First-principles data

CuAl in Pmmm, on the lattice of PtAl by rVV10+SOC → density of states within about 0.2 eV of the Fermi level 0.411 states/eV per atom
GaAl$_{2}$As$_{2}$Sb in Imm2, +3.6% biaxial (010) strain at constant perpendicular cell length by PBEsol+D3(BJ) → energy relative to the unstrained cell 30.53 meV/atom, mean in-plane stress, positive in tension 5.094 GPa
Ga2Hf2O7 in C2/m by hybrid DFT (HSE06) → mean distance from the Ga site to its 6 nearest neighbours 2.183 Å
HfZr3Ti2N6 in P-3m1 by r2SCAN+SOC → density of states within about 0.4 eV of the Fermi level 0.360 states/eV per atom
CaIn$_{2}$S$_{3}$O in Cm by DFT (r2SCAN) → elastic Debye temperature 331.2 K
Ge$_{2}$As$_{2}$O in Cmc2$_{1}$ by r2SCAN0+SOC → volume 21.4 Å³ per atom
ordered In$_{0.8}$Al$_{0.2}$As in Imm2 by hybrid DFT (HSE06) → computed smallest direct gap 0.794 eV
ordered Zr$_{0.5}$Ti$_{0.5}$TaMo$_{3}$ in Amm2, -1.5% isotropic strain within the (001) plane by DFT (r2SCAN) → volume 16.4 Å³ per atom
MoNi$_{2}$ in Cmcm, in the unit cell of MoRh$_{2}$ by HISS+SOC → density of states within about 0.2 eV of the Fermi level 0.585 states/eV per atom
Ca$_{4}$NPTe in Cmcm by DFT (PBEsol) → formation energy -1.27 eV per atom
Sn$_{3}$TeSe$_{5}$ in R3, +1.5% biaxial (0001) strain at constant perpendicular cell length by DD-r2SCANH → computed band gap 0.98 eV
cubic potassium metatantalate, shear strain of +3.6% between the [001] and [110] directions by TASK → computed band gap 3.09 eV [measured: KTaO3 (Pm-3m): band gap = 3.6 eV (n-type)]
Zr$_{3}$C$_{2}$Si in P6$_{3}$/mmc by PET-MAD-S 1.6 (machine-learned potential) → lowest optical phonon at the zone centre (negative if imaginary) 61.56 cm⁻¹
YAu$_{5}$ in P4/mmm by DFT (r2SCAN) → computed band gap 0.00 eV
lithium azide (LiN$_{3}$) in R-3m by PET-MAD-S 1.6 (machine-learned potential) → volume 10.9 Å³ per atom
Mg$_{3}$TiAg$_{4}$ in P4/mmm by hybrid DFT (HSE06) (remark: without LO-TO splitting) → highest zone-center phonon frequency 251 cm⁻¹
Y2Pt2Zn in Immm by PET-MAD-S 1.6 (machine-learned potential) → lowest optical phonon at the zone centre (negative if imaginary) 84.72 cm⁻¹
ScBS$_{3}$ in C2/m by DFT (r2SCAN) → static dielectric constant 15.6
ordered ZnS$_{0.6}$Se$_{0.2}$Te$_{0.2}$ in R3m by DFT (PBEsol) → formation energy -0.67 eV per atom
Ti$_{3}$Cd$_{2}$ in R-3m by DFT (PBEsol) → net magnetic moment 0.42 μB per atom
Ba2PbS3 in P-3m1 by DFT (r2SCAN) → formation energy -1.83 eV per atom
Mg2Pd2Al in Immm, +1% uniaxial strain along [001] by DFT (LDA) → volume 16.8 Å³ per atom
zinc monoxide (ZnO), -1% isotropic strain within the (10-10) plane by PBEsol+U → energy relative to the unstrained cell 1.742 meV/atom, mean in-plane stress, positive in tension -2.210 GPa
AuLiCu$_{2}$ in P4/mmm by DFT (r2SCAN) → formation energy -0.19 eV per atom